First-principles data

r2SCAN meta-GGA predicts that trigonal Ta₅Nb₅C₂N₃ (P3m1) has a cell parameter a of 3.114 Å and a unit-cell parameter c of 24.45 Å. r²SCAN+SOC gives the tetragonal Hf₂Si(100) surface (I4/mcm) (film thickness 13.0 Å) (remark: doubtful: it includes the strain energy of another functional's geometry) a specific surface energy of 2.8 J m⁻². r2SCAN meta-GGA gives hexagonal Y₃IrCu₂Al₃ (P-62m) a ΔE_f of -0.7 eV atom⁻¹. optPBE-vdW gives zinc at the cadmium position in a sheet of CdI₂ (1/16 substitution) an ionization potential (IP) of 6.5 eV.